Computed values

Crystal  Symmetry  System  experiment  Functional  Theoretical bandgap [eV]
TiTaAl2  C2/m  -0.75% uniaxial strain along [010]  -  DFT (LDA)  0.00
barium titanate  No. 38  +1.5% biaxial strain in the (010) plane  BaTiO3 (perovskite): band gap 3.2 eV (approximate, undoped)  DFT-HSE06  3.46
cinnabar (mercury sulfide)  -  -2.25% biaxial strain in the (10-10) plane  unstrained HgS (red HgS, P3121): band gap 2.1 eV  GW (G0W0 from PBE)  1.81
Ge2BiAsTe5  No. 156  P3m1 order with 10% unlike pairs  -  rev-vdW-DF2  0.00
Zn2TeS  No. 123  -  ZnS0.5Te0.5 (alloy): band gap 2.36 eV  DFT-r2SCAN  0.00
potassium niobate  No. 221  +3% biaxial strain in the (001) plane  -  DFT-HSE06  2.53
cadmium bromide  -  two-dimensional (2D) nanosheet, -0.75% biaxial strain in its plane  -  DFT-PBE  3.25
Sr2ZnN2  I4/mmm  +2% biaxial strain in the (001) plane, other dimensions held  -  HSE06@PBE  1.75
MgHgS2  No. 115  -3.6% biaxial strain in the (001) plane, other dimensions held  -  HSE06@PBE  2.32
tetragonal cesium superoxide  No. 139  -1% biaxial strain in the (001) plane  -  AM05  0.00
Co4NiGe  P-6m2  at 5 GPa  -  DFT-PBEsol  0.00
Sr2PbGeO6  No. 225  on the lattice of Sr2PbSnO6  -  DFT (LDA)  0.00
MgZnO2  No. 99  -1.5% uniaxial strain along [001]  Mg0.5Zn0.5O (alloy): band gap 4.5 eV (film)  HSE06@PBE  3.91
AlB2As3  No. 38  -  -  DFT-r2SCAN  0.94
Zr3S2Se4  No. 164  on the lattice of Pt3S2Se4  -  DFT-HSE06  0.00
K2InAs  No. 194  -  -  DFT-PBEsol  0.00